First-principles data

TiIrO4 in P21/c / GGA-PBE / minimum optical phonon frequency ω<sub>min</sub> at the Γ point (imaginary modes negative): -106.8 cm-1
Ti3TeS2Se3, sheet / GGA-PBE (remark: doubtful: it includes the strain energy of another functional's geometry) / mixing energy relative to isostructural TiSSe and TiTeSe sheets: 13.16 meV per atom
InGa2AlSb4 in Pmm2, Te substituting for Sb (next to 2 Ga and 2 In), 1 in 16 / SevenNet-l3i5 (machine-learned potential) / substitution energy E<sub>sub</sub>: -0.32 eV
Ti<sub>2</sub>GaSeS<sub>2</sub> in C2, no. 5, (100)-oriented surface, 3.5 Å film / GGA-PBE (remark: doubtful: it includes the strain energy of another functional's geometry) / surface energy γ: 0.50 J/m²